{"formula": "Hg3CdSe4", "sg": "No. 215", "case": "biaxial ε∥ = -1%, (001) plane", "xc": "r2SCAN", "remark": "without LO-TO splitting", "top optical phonon [cm⁻¹]": 178}